Simulation summary

| crystal | space group | method | result |
|---|---|---|---|
| P3 Sb1 Sn2 Zn2 | No. 25 | HSE06 with spin-orbit coupling | αR (VBM, HSE06) 0.08 eV Å; overall weight of one spin axis in the CB-edge spin texture with the HSE06 hybrid functional 90 %; difference between the minimum direct gap and the fundamental gap (HSE06+SOC) 0.17 eV; overall proportion of VBM spin polarization along one axis from HSE06 65 %; HSE06 VBM valley splitting 0.000 meV |
| Ag1 Hg2 I1 Te2 | No. 44 | HSE06 with spin-orbit coupling | αR (VBM, HSE06) 0.54 eV Å; overall weight of one spin axis in the CB-edge spin texture with the HSE06 hybrid functional 64 %; difference between the minimum direct gap and the fundamental gap (HSE06+SOC) 0.00 eV; overall proportion of VBM spin polarization along one axis from HSE06 98 %; HSE06 VBM valley splitting 0.000 meV |
| Ge3 I5 Te1 Tl1 | No. 156 | HSE06 with spin-orbit coupling | αR (VBM, HSE06) 1.03 eV Å; overall weight of one spin axis in the CB-edge spin texture with the HSE06 hybrid functional 50 %; difference between the minimum direct gap and the fundamental gap (HSE06+SOC) 0.05 eV; overall proportion of VBM spin polarization along one axis from HSE06 50 %; HSE06 VBM valley splitting 0.000 meV |
| Ba1 Ga1 H1 Sn1 | No. 156 | HSE06 with spin-orbit coupling | αR (VBM, HSE06) 0.01 eV Å; overall weight of one spin axis in the CB-edge spin texture with the HSE06 hybrid functional 50 %; difference between the minimum direct gap and the fundamental gap (HSE06+SOC) 0.00 eV; HSE06 VBM valley splitting 0.000 meV |
| Cl6 Te3 Zr1 | No. 3 | HSE06 with spin-orbit coupling | αR (VBM, HSE06) 0.55 eV Å; overall weight of one spin axis in the CB-edge spin texture with the HSE06 hybrid functional 70 %; difference between the minimum direct gap and the fundamental gap (HSE06+SOC) 0.08 eV; overall proportion of VBM spin polarization along one axis from HSE06 80 %; HSE06 VBM valley splitting 0.000 meV |
| K1 Na1 O3 Pb2 | No. 5 | HSE06 with spin-orbit coupling | αR (VBM, HSE06) 0.41 eV Å; overall weight of one spin axis in the CB-edge spin texture with the HSE06 hybrid functional 41 %; difference between the minimum direct gap and the fundamental gap (HSE06+SOC) 0.02 eV; overall proportion of VBM spin polarization along one axis from HSE06 60 %; HSE06 VBM valley splitting 0.000 meV |
| Rb2 Se2 Te2 Zn3 | No. 5 | HSE06 with spin-orbit coupling | αR (VBM, HSE06) 0.20 eV Å; overall weight of one spin axis in the CB-edge spin texture with the HSE06 hybrid functional 98 %; difference between the minimum direct gap and the fundamental gap (HSE06+SOC) 0.00 eV; overall proportion of VBM spin polarization along one axis from HSE06 96 %; HSE06 VBM valley splitting 0.000 meV |
| Cl1 In1 Se1 | No. 8 | HSE06 with spin-orbit coupling | αR (VBM, HSE06) 0.60 eV Å; overall weight of one spin axis in the CB-edge spin texture with the HSE06 hybrid functional 56 %; difference between the minimum direct gap and the fundamental gap (HSE06+SOC) 0.25 eV; overall proportion of VBM spin polarization along one axis from HSE06 99 %; HSE06 VBM valley splitting 0.000 meV |
| SrCaCdBiAs | Cmc21 | HSE06 with spin-orbit coupling | αR (VBM, HSE06) 1.29 eV Å; overall weight of one spin axis in the CB-edge spin texture with the HSE06 hybrid functional 93 %; difference between the minimum direct gap and the fundamental gap (HSE06+SOC) 0.01 eV; overall proportion of VBM spin polarization along one axis from HSE06 91 %; HSE06 VBM valley splitting 0.000 meV |
| Bi3 I2 K1 O4 | No. 8 | HSE06 with spin-orbit coupling | αR (VBM, HSE06) 0.28 eV Å; overall weight of one spin axis in the CB-edge spin texture with the HSE06 hybrid functional 56 %; difference between the minimum direct gap and the fundamental gap (HSE06+SOC) 0.03 eV; overall proportion of VBM spin polarization along one axis from HSE06 95 %; HSE06 VBM valley splitting 0.000 meV |
| KNa3Pb4O6 | R3 | HSE06 with spin-orbit coupling | αR (VBM, HSE06) 0.36 eV Å; overall weight of one spin axis in the CB-edge spin texture with the HSE06 hybrid functional 46 %; difference between the minimum direct gap and the fundamental gap (HSE06+SOC) 0.01 eV; overall proportion of VBM spin polarization along one axis from HSE06 33 %; HSE06 VBM valley splitting 0.000 meV |